PET-OMat-S (machine-learned potential) gives ZrTiZn [I4mm] (remark: without LO-TO splitting) a highest optical phonon frequency at Γ of 241 cm^-1.
rev-vdW-DF2 gives Sr3STe2 [I4/mmm, no. 139] (remark: doubtful) a conduction-band effective mass of 0.36 m0.
DFT-r2SCAN gives TaSi [I41md] a volume of 16.9 Å3/atom.
DFT-HSE06 gives C49-titanium disilicide (uniaxial strain ε = +1.5% along [001]) a density of states within about 0.2 eV of the Fermi energy of 0.202 states/eV per atom, an energy difference ΔE with respect to the unstrained lattice of 2.924 meV per atom and a uniaxial stress (+ tensile, − compressive) of 4.391 GPa.
DFT-r2SCAN predicts that AuGaIn2O6 [P-1, no. 2] has a conduction-band effective mass of 0.25 m0.
EAM (force field) gives Ni3Fe2 [I4/mmm, no. 139] a volume of 11.2 Å3/atom.
DFT-PBEsol predicts that V3MoC4 [Pmm2, no. 25] has a density of states within about 0.2 eV of the Fermi energy of 0.753 states/eV per atom, a Voigt–Reuss–Hill shear modulus of 53.00 GPa, a Young's modulus (Voigt–Reuss–Hill average) of 147.5 GPa, a ν_H of 0.392, a v_L (polycrystal) of 7.447 km/s and a polycrystalline shear wave velocity of 3.143 km/s.
DFT-HSE06 gives orthorhombic tridymite (silica) [C2221, no. 20] (+1% (100) biaxial strain) a longest Si–neighbour distance in the first coordination sphere of 1.611 Å and a strain along the (100) plane normal of 0.566 %.
DFT-PBEsol predicts that Ga4HgP4Se [R3m, no. 160] has a lowest zone-center optical phonon frequency (negative if imaginary) of 23.13 cm^-1.
DFT-r2SCAN predicts that HfW2VC4 [P4/mmm] has a ρ of 12.74 g cm⁻³, an average distance from each atom to its closest neighbor of 2.186 Å, an a of 4.385 Å, a c-axis lattice parameter of 4.372 Å and a mean distance between the tungsten site and the 6 closest atoms of 2.190 Å.
DFT-PBEsol gives InBa2PO6 [Fm-3m, no. 225] (+2.25% (001) biaxial strain, out-of-plane dimension fixed) a lowest zone-center optical phonon frequency (negative if imaginary) of 89.85 cm^-1.
DFT (LDA) gives YLiI4 [C2/m, no. 12] (remark: doubtful: it includes the strain energy of another functional's geometry) an E_f of -1.70 eV per atom.